Calculations on rhombohedral In<sub>2</sub>SrP<sub>2</sub> (R-3m, rhombohedral) with r2SCAN+rVV10 and r2SCAN yield a wavenumber of the most intense infrared band of 260 cm-1, a highest infrared intensity among the vibrational modes of 1746 km/mol, an infrared intensity sum of 2617 km/mol and a maximum polar LO phonon wavenumber of 320 cm-1.